[r2SCAN meta-GGA] (22-43) symmetric tilt boundary about the [1-100] axis in hexagonal close-packed Zr (remark: r2SCAN puts another bulk phase lower; may depend on the cell's size; the boundary is a wide layer): radius of the largest interstitial hole, to the nearest nucleus = 2.25 Å
[r2SCAN meta-GGA] (10-15) symmetric tilt boundary about the [1-210] axis in hexagonal close-packed Ti (remark: r2SCAN puts another bulk phase lower): radius of the largest interstitial hole, to the nearest nucleus = 2.06 Å